SevenNet-0 (machine-learned potential) gives NaLiAl2O4 [C2/m] an E_form of -2.6 eV atom⁻¹.
LAK predicts that a free-standing 2D crystal of HfSeS [No. 156] (layer count 4) (remark: doubtful) has an electron affinity (EA) of 4.9 eV.
optB88-vdW predicts that TiCrO4(100) [No. 65] (thickness t = 9.6 Å) has a calculated band gap Eg of 0.0 eV.
LDA predicts that MnP-type nickel monosilicide(001) (thickness t = 11.2 Å) (remark: doubtful: it includes the strain energy of another functional's geometry) has a surface energy per unit area of 2.4 J/m2.
LDA predicts that the (11-20) surface of In2CS [R3m] (5.7 Å film) (remark: doubtful: it includes the strain energy of another functional's geometry) has a surface energy per unit area of 1.1 J/m2.
PBE+D3(BJ) predicts that a neutral Bi-on-Sb antisite (Bi(Sb)) in BiSbSe2Te [No. 160] (35-atom host supercell, chemical potentials taken from the elemental phases) has a ΔEf of -0.3 eV.
PBEsol+D3(BJ) gives P replacing O (P(O)) in cuprite (dicopper oxide) (sublattice concentration 1/8) a calculated E_LUMO − E_HOMO of 0.000 eV.
PBE gives SrCu2O3(100) [No. 59] (thickness t = 6.0 Å) a surface energy per unit area of 0.8 J/m2.